1. benzene adsorbed on TiN(111), with a full layer of NH in the places of the next N, coverage 1.08 per nm², intact: r²SCAN+rVV10 (remark: an idealized termination) min. nonbonded d(C···H), C in adsorbate, H in surface 2.71 Å
2. NiCp2 adsorbed on amorphous SiO2 with 4.1 OH per nm², coverage 0.69 per nm², intact: r²SCAN+rVV10 (remark: one small patch, and a learned potential made the glass; the surface is metastable, as it has a lower form) min. nonbonded d(C···H), C in adsorbate, H in surface 2.17 Å, largest change in Ni-C bond length on adsorption 0.016 Å, largest-magnitude change in C-C bond length on adsorption (signed) 0.010 Å
3. 3-hexyne adsorbed on amorphous Si3N4 with 4.3 NH2 and 4.3 NH per nm², coverage 0.86 per nm², intact: r²SCAN+rVV10 (remark: one small patch, and a learned potential made the glass; the surface is metastable, as it has a lower form; at best metastable, as a reacted form is lower in r2SCAN+rVV10) min. nonbonded d(C···H), C in adsorbate, H in surface 2.42 Å
4. pyridine adsorbed on θ-TaN(0001), with a full layer of NH in the places of the next N, coverage 1.12 per nm², intact: r²SCAN+rVV10 (remark: an idealized termination) min. nonbonded d(C···H), C in adsorbate, H in surface 2.61 Å
5. trifluoroacetylacetone (enol) adsorbed on Si(100)-(2×1), with one H on each dimer atom, coverage 0.85 per nm², intact: r²SCAN+rVV10 (remark: at best metastable, as a reacted form is lower in r2SCAN+rVV10) min. nonbonded d(C···H), C in adsorbate, H in surface 2.72 Å
6. benzene adsorbed on diamond(100)-(2×1), with one H on each dimer atom, coverage 0.99 per nm², intact: r²SCAN+rVV10 min. nonbonded d(C···H), C in adsorbate, H in surface 2.81 Å